Within r2SCAN+rVV10, 151Eu Mössbauer spectroscopy of Br3EuSbYb2 (P4/mmm) is found to have an isomer shift (IS) at the Eu site relative to EuF3 of -11.8 mm/s, a quadrupolar coupling constant at the Eu nucleus of -21.08 mm/s, an EFG V_zz (Eu) of -16.8 ×10²¹ V/m² and an EFG asymmetry parameter η at the Eu site of 0.00. Within r²SCAN, Fe2NbIn (P4/mmm) is found to have an average spin moment m_s per Fe site including the moments it induces of 1.98 μ_B. Within r²SCAN, Ta3SIBr6 (P3m1) is found to have a r²SCAN energy gap without spin-orbit interaction of 1.00 eV. Cu2Mg8Pd (Immm) was studied in r²SCAN, where its EFG V_zz (Pd) equals -2.94 ×10²¹ V/m², its EFG asymmetry parameter η at the Pd site equals 0.67, its magnitude of the Pd quadrupole coupling constant equals 46.9 MHz, its highest nuclear quadrupole resonance frequency of palladium equals 13.1 MHz, its EFG V_zz (Cu) equals -0.85 ×10²¹ V/m² and its EFG asymmetry parameter η at the Cu site equals 0.85. Ba3Nb4O15Ti (P4bm) was studied in r²SCAN, where its effective mass of electrons equals 1.30 m_0. P3SmZn3 (P63/mmc) was studied in r²SCAN, where its number of electrons in occupied 5d states per Sm atom equals 2.1, its number of electrons in occupied 3d states per Zn atom equals 10, its mean energy of the filled zinc 3d states measured from the valence band edge equals -7.48 eV, its number of electrons in occupied 3p states per P atom equals 4.5 and its mean energy of the filled phosphorus 3p states measured from the valence band edge equals -3.10 eV. Pr2(C2O4)3·6H2O (P-1) was studied in r2SCAN+rVV10, where its Bader partial charge averaged over Pr sites equals 2.37 e, its Bader partial charge averaged over H sites equals 0.64 e, its Bader partial charge averaged over C sites equals 1.76 e and its Bader partial charge averaged over O sites equals -1.27 e. Within r2SCAN+rVV10, SbSeSn2 (P4mm) is found to have a total DOS at the Fermi energy calculated with SOC of 0.25 per eV per atom. In4GaSn (C2/m) was studied in r²SCAN, where its σ_abs/V for a small spherical nanoparticle in water at λ = 400–700 nm equals 6.2 μm²/μm³ and its σ_abs/V for a small spherical nanoparticle in water at λ = 700–1350 nm equals 1.9 μm²/μm³. Within r²SCAN, B2Er2Na2O10Te (P21/c) (remark: 4f levels left out) is found to have a calculated slope of the minimum direct gap vs. ln(V/V_0) of -3.49 eV and a B of 112 GPa. Within r2SCAN+rVV10, TlSnSbBr6 (P42nm) is found to have an EFG V_zz (Tl) of 3.18 ×10²¹ V/m², an EFG asymmetry parameter η at the Tl site of 0.37, an EFG V_zz (Sn) of -1.63 ×10²¹ V/m², an EFG asymmetry parameter η at the Sn site of 0.34, an EFG V_zz (Sb) of -4.35 ×10²¹ V/m² and an EFG asymmetry parameter η at the Sb site of 0.48. Within r²SCAN, ordered Zr1.5Ti0.5Bi (Immm) is found to have a calculated band gap including spin-orbit coupling of 0.00 eV. Within r2SCAN+U+rVV10, Cl8Mn2SbTl (C2/m) is found to have a mean energy of the filled antimony 5s states measured from the valence band edge of -7.64 eV, a number of electrons in occupied 5p states per Sb atom of 1.9, a number of electrons in occupied 3p states per Cl atom of 5.5 and a mean energy of the filled chlorine 3p states measured from the valence band edge of -2.46 eV. Within r²SCAN, terbium gallium garnet (Ga5O12Tb3) is found to have a splitting of the top two valence bands of 0.00 eV. Within r2SCAN+rVV10 shifted to the HSE06 gap, ordered Mg0.5Hg0.5Se (Cm) is found to have a long-wavelength refractive index of 2.76, an optical permittivity ε_opt of 7.60, a refractive index at 589 nm of 3.16, a birefringence in the long-wavelength limit of 0.819, a birefringence at a wavelength of 589 nm of 1.225 and a photon energy hν at the 1 per micron onset of direct absorption of 1.67 eV. Within r²SCAN, Au2BiP2 (C2/m) is found to have a smallest phosphorus–phosphorus separation d_min of 2.21 Å, a shortest Au–P distance of 2.36 Å and a shortest Bi–P distance of 2.72 Å. AlLaY2 (Immm) was studied in r²SCAN, where its magnetic moment per atom equals 0.00 Bohr magnetons per atom. Within r²SCAN, Ag2La5Pd (Pbam) is found to have a lanthanum 5d density of states at the Fermi energy per eV per lanthanum atom of 1.29, a lanthanum 4f density of states at the Fermi energy per eV per lanthanum atom of 0.13, a palladium 4d density of states at the Fermi energy per eV per palladium atom of 0.20 and a silver 4d density of states at the Fermi energy per eV per silver atom of 0.066. Within r²SCAN, MgNiSn4 (I4/mcm) is found to have an ε_2^inter(0.5 eV) of 103, an ε_2^inter(0.75 eV) of 73, an ε_2^inter(1 eV) of 46, an ε_2^inter(1.25 eV) of 38, an ε_2^inter(1.5 eV) of 36 and an ε_2^inter(2 eV) of 36. La6Bi3As2Se (C2/m) was studied in r2SCAN+rVV10, where its maximum ρλ over the transport axes equals 56.7 ×10⁻¹⁶ Ω m². Within r²SCAN, IrSb (P63/mmc) is found to have an ε′(633 nm) of -6.3 and an ε_2 at 633 nm of 13. F2O5Rb12 (C2/m) was studied in r2SCAN+rVV10, where its volume equals 25.5 Å^3/atom. Within r²SCAN, BaGaZn (C2/m) is found to have an ε′(633 nm) of 3.1 and an ε_2 at 633 nm of 14. Within r²SCAN, CoGa3La (I4mm) is found to have a magnetic moment per atom of 0.00 Bohr magnetons per atom. AlZn5 (P4/mmm) was studied in r²SCAN, where its maximum ρλ over the transport axes equals 8.14 ×10⁻¹⁶ Ω m². BiSc6Se3 (P21/m) was studied in r²SCAN, where its number of electrons in occupied 4p states per Se atom equals 4.7 and its normalized first moment of the occupied Se 4p projected density of states about E_F equals -5.09 eV. Cl6Cr2Na (C2/m) was studied in r2SCAN+U, where its magnetic moment per atom equals 0.78 Bohr magnetons per atom. ordered Sr0.75Ca0.25Te (Cmmm) was studied in r2SCAN+rVV10 shifted to the HSE06 gap, where its long-wavelength refractive index equals 2.36, its optical permittivity ε_opt equals 5.55, its refractive index at 589 nm equals 2.53, its birefringence in the long-wavelength limit equals 0.001, its birefringence at a wavelength of 589 nm equals 0.001 and its photon energy hν at the 1 per micron onset of direct absorption equals 3.20 eV. filled skutterudite Fe4P12Tb was studied in r²SCAN, where its avg. Bader vol. (Tb) equals 14.9 Å³, its avg. Bader vol. (Fe) equals 10.0 Å³ and its avg. Bader vol. (P) equals 14.9 Å³. Within r2SCAN+U, Mg4FeO5 (P-1) is found to have a C45 of -9.6 GPa, a C46 of 14.9 GPa and a C56 of 17.1 GPa. Within r²SCAN, AuNbNi (P-6m2) is found to have a volume of 15.0 Å^3/atom. Within r2SCAN+U, B2Cs2NpO7 (C2/c) is found to have a Np spin moment magnitude (with SOC) of 0.80 μ_B and a total spin magnetic moment with spin-orbit coupling of 0.95 μB per formula unit.